DFT results

crystal, symmetry, case, functional, remark, result
cubic RuSi (ruthenium monosilicide), "Pm-3m, no. 221", "vacancy-mediated migration of lithium, substitutional on the Ru site, paired with V_Ru", optB86b-vdW on r²SCAN geometries, the same calculation in r2SCAN missed its lab check; an upper bound; sensitive to the numerical settings, activation energy for diffusion with a frozen-in vacancy concentration 3.50 eV
a-In-Ga-O (cation ratio In:Ga = 1:2), -, "O atom (bonded to 3 In and 1 Ga; to 2 In and 1 Ga without the defect; 2.83 Å from the defect) at interstitial H (charge -1; as H on metal; nearest metals In at 1.8 Å, In at 1.9 Å, Ga at 2.6 Å, Ga at 3.0 Å and Ga at 3.1 Å)", r2SCAN, "not checked against measurements; a learned potential made the glass; usually not the lowest form at this charge; includes a lasting rearrangement of the glass; without the cell's charged background, about 0.2 eV higher per unit of positive charge; with the core hole its sign may differ", "initial-state ΔBE(O 1s) vs. the O mean in the defect-free film -0.01 eV; O 1s binding energy shift in the initial-state approximation, relative to the same atom without the defect -0.04 eV"
cubic Ir (iridium), "Fm-3m, no. 225", "decohesion at a (111) layer of gold atoms substituting for iridium, 3.91 Au atoms/nm² (1 per 4 primitive surface cells), charge-neutral supercell, cleaved between atomic layers 2.22 Å apart", r²SCAN+rVV10 on r²SCAN geometries, not checked against measurements, relaxed work of separation W_sep (both surfaces combined) 4.99 J/m2
gas-phase Ni(dmap)2 + CH3 ⟶ Ni(CH3N(CH2)CH2CH(CH3)O)(dmap) + CH4, -, dmap: 1-dimethylamino-2-propoxide, ωB97X-D3(BJ) (ωB97X-V for some structures), spin-contaminated, entropy change of the reaction at 298 K and 1 bar 18.4 J/(mol K); ZPE contribution to the enthalpy of reaction -0.1 kJ/mol
the gas-phase ligand exchange WOCl4 + GeH4 → WH(O)Cl3 + GeH3Cl, -, -, r²SCAN-D4//ωB97X-D3(BJ), not checked against measurements, ΔH_rxn at 298 K 22.1 kJ/mol
zinc-blende gallium(III) arsenide, "F-43m, no. 216", "Vac_Ga-As_Ga, charge 0, spin 1/2, about C1 symmetry, nucleus: As with 3 Ga at 2.41 to 2.45 Å, 3.67 Å from the atom with the most spin", HSE06, probably depends on the cell's size; the isotropic part lacks core polarization; in a test radical the isotropic part was over 25% off the all-electron value, smallest-magnitude principal value of the ⁷⁵As hyperfine tensor 89.4 MHz; arsenic-75 hyperfine tensor eigenvalue with the middle absolute value 90.9 MHz; arsenic-75 hyperfine tensor eigenvalue with the largest absolute value 138 MHz
wet-etch step in which H3PO4 in water breaks the Zr-O bond of the ZrO2 cluster model Zr(OH)3-OZr(OH)3, -, "1 further explicit water, etchant at 1 M, pathway in which the metal is attacked first by the new group", ωB97M-V/C-PCM//B3LYP-D4, "this method missed its lab check; the change with temperature is unreliable; the metal has fewer neighbors than in many solids, so may react far more easily than its film; the metal may hold too few waters; ωB97M-V's barriers on metals are below measured ones; forms with a further bridge, which can be much lower, were left out", log10 of the per-bond transition state theory rate in s⁻¹ at 80 °C in 1 M etchant -1.1; log10 of the per-bond transition state theory rate in s⁻¹ at 160 °C in 1 M etchant 1.1
aminated m-HfO2(001) with 3.8 bridging NH2/nm² and 3.8 bridging OH/nm², -, "surface Hf atom (bonded to 5 O and N, and to O of the adsorbate; 1.2 Å below the adsorbate-free surface's top heavy atom) beside adsorbed atomic O, at a coverage of 0.95/nm²", HSE06 ΔSCF on r²SCAN+rVV10 geometries, "its lab check passed, but had no case like this; the surface is metastable, as it has a lower form; at best metastable, as a reacted form is lower; a bond of the surface opens; less sure for a transition metal in a compound", binding energy offset of the hafnium 4f7/2 photoemission peak from the substrate's own peak -0.35 eV
cubic C (carbon), "Fd-3m, no. 227", "Vac_C-Be_C, charge +1, spin 1/2, about Cs symmetry, nucleus: C with 4 C at 1.54 to 1.56 Å, 2.43 Å from the atom with the most spin, mean of 2 alike", r²SCAN on HSE06 geometries, may not be the lowest state of this charge; in a test radical the isotropic part was over 25% off the all-electron value, isotropic ¹³C hyperfine coupling constant 15.5 MHz; ¹³C anisotropic hyperfine parameter b (A∥ = a + 2b) 2.84 MHz
"bare NiSi(010), in the setting Pnma, whose b is the shortest axis", -, "Ge atom (bonded to 4 Cl, and to Si of the surface) of intact adsorbed GeCl4, coverage 0.89 per nm²", r²SCAN on r²SCAN+rVV10 geometries, "the thin slab distorts; the surface is metastable, as it has a lower form; partly dissociated, with a bond stretched by over 18%; at best metastable, as a reacted form is lower", "net Bader charge of the germanium atom in the ground state 1.10 e; net Bader charge of the core-ionized germanium atom, core-hole charge included 1.00 e; core-hole-induced increase in the adsorbate's Bader electron count (overestimates CT) 0.93"
Mn solute at the Rh(111)∥BLG coincidence-lattice interface, -, "one solute atom per 0.81 nm², matched at 13:16 surface cells, rotated by 13.9°, graphene strained by -1.6% and -1.6%", RPBE+D4, "not checked against measurements; an idealized interface, with no sites tried inside the graphene; its dispersion energy is unsure; its electronic state is unsure", "lowest segregation energy, referenced to a substitutional site in bulk Rh (negative values favour segregation) -0.25 eV"
the aqueous cleavage of the B-O bond of BF2-OSi(OH)3 (a cluster model of borosilicate glass) by water (helped by NH3), -, "3 further explicit waters, etchant at 1 mol/L, associative path", r²SCAN-D4/SMD//B3LYP-D4, "this method missed its lab check; no saddle was found, so a constrained structure stands in for it", free energy at 25 °C of the third activated complex (cleavage of the B-O bond) with the separated reactants taken as zero -8.5 kJ/mol
one adsorbed Hf atom on an Pt(100) substrate, -, -, PBEsol, the same calculation in r2SCAN+rVV10 missed its lab check on metal adatoms, adsorption energy referenced to the isolated gas-phase atom (negative if bound) -9.908 eV
one He atom on free-standing graphene with a four-atom hole (one C and its three neighbours), -, at the physisorption minimum, HSE06-D3(BJ) on r²SCAN+rVV10 geometries, -, total magnetic moment μ_tot (spin contribution) 1 μ_B
amorphous organosilica (SiCOH) with a quarter of its siloxane linkages replaced by Si-CH2-Si (represented by Si32C16O48H32), -, "reaction Si-O + H2S → Si-SH + H-O of one molecule with one Si-O bond, for one 1.63 Å Si–O bond selected for low transition-state energy, attacked Si coordinated by 3 O and 1 C, leaving O by 2 Si, Si–O–Si angle 138°", rev-vdW-DF2 on r²SCAN+rVV10 geometries, not checked against measurements; the glass is a bond-switching model, relative energy ΔE of the reactant complex (free gas + empty glass = 0) -0.45 eV
an extra H atom in amorphous Ru80P20, -, "in one cell, at the most stable site, with nearby atoms Ru 1.87, Ru 1.89, Ru 1.97, Ru 2.04, Ru 2.05 Å away, without zero-point energy", r2SCAN, this method missed its lab check on diffusion barriers; a learned potential made the glass, energy of solution per solute atom at the most favorable site with respect to gas-phase H2 0.07 eV